First-principles data

An O atom (bonded to 2 In and 2 Zn; 3.25 Å from the defect) at an O vacancy (charge 0; the missing O was bonded to 2 Ga and 1 Zn; nearest metals Ga at 1.6 Å, Ga at 1.7 Å, Zn at 2.7 Å, Ga at 3.4 Å and Zn at 3.5 Å) in non-crystalline In–Ga–Zn oxide with [In]:[Ga]:[Zn] = 2:3:1 was studied in LAK on r2SCAN geometries (remark: such values missed their lab check; a learned potential made the glass), where its ¹⁷O QCC (C_Q) equals -2.35 MHz.